Calculated properties

- Y2CoNi4Si3 [P-4m2]: r2SCAN meta-GGA density of electronic states g(E) within roughly 0.2 eV on either side of the Fermi level 0.626 states/eV per atom, spin polarization around the Fermi energy -10.74 %, max. atomic spin moment ms 1.933 Bohr magnetons
- UHg2 [P6/mmm], +3.6% biaxial strain in the (0001) plane: PBEsol+SOC density of electronic states g(E) within roughly 0.2 eV on either side of the Fermi level 1.589 states/eV per atom, max. atomic spin moment ms 2.807 Bohr magnetons, max. abs. orbital moment on a single atom 1.937 Bohr magnetons
- ZnPd4Hf [F-43m, No. 216]: vdW-DF-C09 density of electronic states g(E) within roughly 0.2 eV on either side of the Fermi level 0.564 states/eV per atom
- SbGaSeTe2 [R3m, No. 160], under 4 GPa pressure: r2SCAN+rVV10 density of electronic states g(E) within roughly 0.2 eV on either side of the Fermi level 0.150 states/eV per atom
- MgHf3Ir2NiIn2 [Amm2]: r2SCAN meta-GGA density of electronic states g(E) within roughly 0.2 eV on either side of the Fermi level 0.532 states/eV per atom, Hill-averaged shear modulus GH 59.10 GPa, Hill-averaged Young's modulus 156.6 GPa, VRH Poisson's ratio 0.325, polycrystalline longitudinal sound velocity 4.240 km/s, isotropic aggregate VS 2.158 km/s
- Bi2NiSc [P4/nmm, No. 129]: HSE06 hybrid DFT density of electronic states g(E) within roughly 0.2 eV on either side of the Fermi level 0.387 states/eV per atom
- Mn2NbTi [P4/mmm, No. 123], using the HfNbMn2 cell parameters: DFT (PBEsol) density of electronic states g(E) within roughly 0.2 eV on either side of the Fermi level 0.745 states/eV per atom, spin polarization around the Fermi energy -24.14 %, max. atomic spin moment ms 0.465 Bohr magnetons
- LaMn2 [Fd-3m]: HSE06 hybrid DFT (remark: not the ground state) density of electronic states g(E) within roughly 0.2 eV on either side of the Fermi level 0.907 states/eV per atom, spin polarization around the Fermi energy -7.70 %, max. atomic spin moment ms 4.605 Bohr magnetons
- GaNi7As2 [I4/mmm, No. 139], under biaxial strain of +2% in the (001) plane: mBEEF density of electronic states g(E) within roughly 0.2 eV on either side of the Fermi level 0.498 states/eV per atom
- Pt3ZrGe2Si2 [Pm, No. 6]: r2SCAN meta-GGA density of electronic states g(E) within roughly 0.2 eV on either side of the Fermi level 0.343 states/eV per atom, Hill-averaged shear modulus GH 46.31 GPa, Hill-averaged Young's modulus 125.3 GPa, VRH Poisson's ratio 0.353, polycrystalline longitudinal sound velocity 4.393 km/s, isotropic aggregate VS 2.094 km/s
- Pd2Pt2La2P3 [I-4m2, No. 119]: optB88-vdW density of electronic states g(E) within roughly 0.2 eV on either side of the Fermi level 0.244 states/eV per atom
- Al4CuPt5 [P4/mmm, No. 123], using the Ni5CuAl4 cell parameters: r2SCAN meta-GGA density of electronic states g(E) within roughly 0.2 eV on either side of the Fermi level 0.311 states/eV per atom, elastic constant C11 474.4 GPa, elastic constant C12 508.5 GPa, elastic constant C13 494.6 GPa, elastic constant C33 473.8 GPa, elastic constant C44 209.6 GPa